Computed values

BaV2F6(11-20) (space group #162), 8.3 Å thick film
functional: CHGNet 0.3.0 (machine-learned potential)
remark: not the ground state
γ_surf: 0.5 J/m²